* LaCO (space group #12): r²SCAN+rVV10 (on a learned potential's structures, which DFT didn't relax again where its forces were small, with any size correction from that potential's own relaxations) (remark: here with no correction for the supercell's size) E$_{m}$ (Cu_i, lowest-barrier path) 1.534 eV
* double perovskite Ca2MnReO6 (space group P21/c): r²SCAN (on a learned potential's structures, which DFT didn't relax again where its forces were small, with any size correction from that potential's own relaxations) E$_{m}$ (Cu_i, lowest-barrier path) 0.459 eV